Computed values

## TiSi (Pnma), (201) surface, outer planes as cut: TiSi/Ti/Ti/TiSi at depths of 0.0/0.6/0.7/1.3 Å, axes: 6.5 × 3.6 × 5.0 Å
rev-vdW-DF2 results
remark: not checked against measurements
specific surface energy (at mid-range chemical potentials): 2.92 J/m2
specific surface energy (Si-poor limit): 2.84 J/m2
specific surface energy (Si-rich limit): 3.00 J/m2

## gas-phase reaction [Y(OtBu)3]2 → 2 Y(OtBu)3
PBE0-D3(BJ) results
remark: not checked against measurements
ΔH_298K of dissociation: 294.0 kJ/mol
reaction entropy change at 298 K, 1 bar: 273 J/(mol K)

## alpha-quartz SiO2 (P3_221), Ge-B pair (GeSi–BSi), charge 0, spin 1/2, about C1 symmetry, nucleus: Ge with 4 O at 1.72 to 1.77 Å, part of the defect, 1.77 Å from the atom with the most spin
r²SCAN on HSE06 geometries results
⁷³Ge NQCC (eQV_zz/h): -10.4 MHz
∫(ρ↑ − ρ↓) dV over the atom's Voronoi cell: -0.009 electrons

## AlCpCl adsorbed on Al/Rh-terminated RhAl(110)
rev-vdW-DF2 results
remark: some starts fell apart, so it may be short-lived
d(Al_ads–Rh_surf), shortest: 2.50 Å
shortest adsorbate-surface Al-Al bond length: 2.58 Å
d(C_ads–Rh_surf), shortest: 2.26 Å
d(C_ads–Al_surf), shortest: 2.32 Å
longest intra-adsorbate C-C bond length: 1.51 Å
Al–C bond distance in the adsorbate: 2.22 Å